Calculations on HgAl2SnAs4 [I-42m] with hybrid DFT (HSE06) yield a total magnetic moment per atom of 0.00 μ_B/atom.